DFT results

formula  space group  theory  r²SCAN fraction of the positive part of CTE(300 K) compensated by modes with γi < 0 [%]  orientationally averaged coefficient of linear thermal expansion αL at 300 K from fully quasiharmonic r²SCAN calculations [ppm/K]
triclinic ordered ZrSn0.125Si0.875  P-1  r²SCAN  0.00  8.1